Simulation summary

At the HSE06@PBE level, ReLa3O8 (Cmcm) (sheared by +1.12% between the [010] and [100] axes) shows a calculated minimum vertical band gap of 3.442 eV. At the PET-MAD-S 1.6 (machine-learned potential) level, Hg2SSe (R-3m) shows a mean atomic volume of 22.5 Å3/atom. According to GFN1-xTB (tight binding), PtCo3Si4 (R3) has a lowest zone-centre optic mode frequency (negative when imaginary) of 92.55 cm⁻¹. According to PBE, ScAlO3 (Cm) (-2.4% uniaxial strain along [001]) has an electron band mass of 0.82 m₀. According to PBE, Al3PAsSb (P3m1) (remark: doubtful) has an average high-frequency dielectric constant of 10.10 and a n∞ (orientational average) of 3.179. At the PBE level, TiZrHfN3 (Imm2) shows a N(E) within ~0.2 eV of EF of 0.397 states/eV per atom. According to PET-MAD-S 1.6 (machine-learned potential), WBa3Se6 (Fm-3m) (remark: without LO-TO splitting) has a top zone-centre optical mode of 276 cm⁻¹. At the PBE level, Ni2Co2SiGe (Pm) shows a mean atomic volume of 11.4 Å3/atom. At the PBEsol level, In2NAs (R3m) shows a mean atomic volume of 21.8 Å3/atom. According to rev-vdW-DF2, a two-dimensional crystal of GeSb2Se4 (under an in-plane biaxial strain of +1%) has an avg. NN distance rNN of 2.793 Å, a distance between the outermost atomic planes of 10.43 Å, a minimum first-shell coordination distance d_min of Se of 2.649 Å and a first-shell Se bond distance (max.) of 3.010 Å. According to GFN1-xTB (tight binding), AlGa3In2N6 (Cm) has an incompressibility of 91 GPa. At the CHGNet 0.3.0 (machine-learned potential) level, VN (P6_3/mmc) shows a ΔE relative to the WC-type structure of 2.57 meV/atom.